DFT results

According to DFT (r2SCAN), a neutral vanadium-on-Ta antisite in Al1 Ta1 V1 [Imma, No. 74] (simulation box of 36 atoms) has a density of states within about 0.4 eV of the Fermi level of 0.782 states/eV per atom.
At the hybrid DFT (HSE06) level, Mo1 W3 Zr6 [Amm2, No. 38] (remark: doubtful: it includes the strain energy of another functional's geometry) shows an energy of mixing from Zr3W2 and Zr3Mo2 in the I4/mmm structure of 0.155 meV/atom.
At the DFT (PBEsol) level, Si4 Ti1 Zr1(010) surface [P-1, No. 2] (film thickness 10.0 Å) shows a work function of 3.91 eV.
According to PET-OMAD-S (machine-learned potential), a neutral Ta vacancy in TaW4Ir5 [P4/mmm] (40-atom cell, from the pure elements) has a formation energy of 2.81 eV.
At the hybrid DFT (HSE06) level, K2 Pb1 Se1 Te1(010) surface [P21/m, No. 11] (film thickness 9.0 Å) shows an ionization energy of 4.11 eV.
At the hybrid DFT (HSE06) level, a neutral Mo-on-W antisite (MoW) (site 3 of 3) in C3 Mo2 W4 [Cm, No. 8] (simulation box of 27 atoms) shows a density of states within about 0.4 eV of the Fermi level of 0.468 states/eV per atom.
At the DFT (r2SCAN) level, Ag1 Cu1 F3 [Pnma, No. 62] (remark: doubtful: it relaxed to a cell whose proportions differ from the given one's by over 8%) shows a net magnetic moment of 0.20 μB/atom.
At the DFT (r2SCAN) level, As2 Ba1 Fe1 Mn1(100) surface [I-4m2, No. 119] (film thickness 3.9 Å) (remark: doubtful) shows a density of states within about 0.2 eV of the Fermi level of 0.318 states/eV per atom and a spin polarisation near the Fermi level of 41.82 %.
At the DFT (r2SCAN) level, O1 Pb1 S1 [P213, No. 198] (remark: doubtful: the cell and its end members may not have kept one structure) shows an energy of mixing from PbO2 and PbS2 in the Pa-3 structure of 281.0 meV/atom.
According to SevenNet-0 (machine-learned potential), Al1 Zn3 [R-3m, No. 166] has an elastic constant C44 of 14.66 GPa, a Poisson's ratio (Hill average) of 0.438, a longitudinal speed of sound in a polycrystal of 3.772 km/s, a transverse speed of sound in a polycrystal of 1.250 km/s and an elastic Debye temperature of 170.1 K.
According to DFT (PBEsol), Ga1 Pd1 Y2(110) surface [Fm-3m, No. 225] (film thickness 12.4 Å) has a density of states within about 0.2 eV of the Fermi level of 0.772 states/eV per atom.
At the SOGGA11 level, a neutral La vacancy defect (VLa) in La1 Pd3 S4 [Pm-3n, No. 223] (32-atom simulation cell, with respect to the elemental phases) shows a formation energy of 6.54 eV.
According to DFT (r2SCAN), As3 Ba4 P1 Ru4 [I4mm, No. 107] has a theoretical band gap of 0.00 eV.
At the DFT (r2SCAN) level, a neutral O interstitial (O(i)) in Ge1 Hf4 N2 P1 [P-6m2, No. 187] (simulation box of 32 atoms) shows a largest shift of a host atom of 0.317 Å.
At the DFT (PBEsol) level, Cu substituting for Ti in cubic SrTiO3 [Pm-3m] (1 in 7) shows a net spin moment of the cell of 1.025 μB and a largest spin moment on one atom of 0.450 μB.
Measurements on BAs (F-43m) find a band gap of 1.82 eV (zincblende). According to QSGW, cubic BAs has a theoretical band gap of 1.80 eV.